Computed values

Task: estimate the DFT (PBEsol) result for GaN in the flat-layer P6_3/mmc-type hexagonal structure (planarity imposed), with Sr on 8.33% and Sn on 8.33% of cation sites (fully relaxed Ga<sub>40</sub>Sr<sub>4</sub>Sn<sub>4</sub>N<sub>48</sub> supercell, one special quasi-random structure) (remark: not checked against measurements).
Answer: a 3.425 Å and c-axis lattice constant 4.747 Å

Task: estimate the r2SCAN+rVV10 result for anatase-phase TiO<sub>2</sub> with 2 Ti replaced by Al and 2 O replaced by F in a cell of 8 formula units (most stable configuration found, fully relaxed cell, P2221 symmetry, ideal anatase axes with a ≤ b) (remark: not checked against measurements).
Answer: lattice constant a 3.734 Å, b lattice parameter 3.734 Å, c lattice parameter 9.524 Å, cell volume divided by the number of formula units 33.20 Å^3 and largest deviation of α, β or γ from 90° 0.1 deg

Task: estimate the r2SCAN meta-GGA result for zb-GaN:Zn,Si with Zn on 16.7% and Si on 16.7% of cation sites (fully relaxed Ga<sub>32</sub>Zn<sub>8</sub>Si<sub>8</sub>N<sub>48</sub> supercell, one special quasi-random structure) (remark: not checked against measurements).
Answer: a 4.454 Å

Q: What does r2SCAN+rVV10 give for wurtzite GaN alloyed with Li and Ti at 4.17% and 8.33% of the cation sites, respectively (fully relaxed Ga<sub>42</sub>Ti<sub>4</sub>Li<sub>2</sub>N<sub>48</sub> supercell, one special quasi-random structure) (remark: not checked against measurements)?
A: The a is 3.189 Å and the c-axis lattice constant is 5.171 Å.

Task: estimate the r2SCAN+rVV10 result for Al<sub>0.67</sub>Sc<sub>0.33</sub>N, layered hexagonal, buckling suppressed by constraint, B dopant on 8.33% of cation sites (Al<sub>28</sub>Sc<sub>16</sub>B<sub>4</sub>N<sub>48</sub> SQS supercell, one configuration, coherent with wurtzite (0001) at +3% biaxial strain) (remark: not checked against measurements).
Answer: a 3.342 Å and c-axis lattice constant 4.451 Å

Task: estimate the r2SCAN+rVV10 result for perovskite SrTiO3 with 1 Sr vacancy and 1 O vacancy in 8 formula units (lowest arrangement found, stress-free, space group Cm, pseudocubic axes a ≤ b ≤ c) (remark: not checked against measurements).
Answer: lattice constant a 3.887 Å, b lattice parameter 3.887 Å, c lattice parameter 3.894 Å, cell volume divided by the number of formula units 58.84 Å^3 and mean metal–anion–metal bridging angle between octahedra 169.7 deg

Task: estimate the DFT-LDA result for perovskite SrTiO<sub>3</sub>:Ba (1 Ba_Sr per 8 f.u.) (stress-free, space group P1, pseudocubic axes a ≤ b ≤ c) (remark: not checked against measurements).
Answer: lattice constant a 3.861 Å, b lattice parameter 3.862 Å, c lattice parameter 3.875 Å, cell volume divided by the number of formula units 57.79 Å^3 and mean metal–anion–metal bridging angle between octahedra 173.8 deg

Task: estimate the HSE06 hybrid DFT result for polar Pca2₁ ZrO<sub>2</sub> with cation-site fractions of 3.12% Sc and 3.12% Ta (fully relaxed Zr<sub>30</sub>ScTaO<sub>64</sub> supercell, one special quasi-random structure) (remark: not checked against measurements).
Answer: a 5.263 Å, unit-cell parameter b 5.050 Å and c-axis lattice constant 5.077 Å